Simulation summary

crystal, space group, case, functional, calculated Eg (direct) [eV]
KCuTe, Cmcm, -, r²SCAN+D3(BJ)-ATM, 1.980
ScGaAl2N4, Pm, under 4 GPa pressure, DSH, 4.947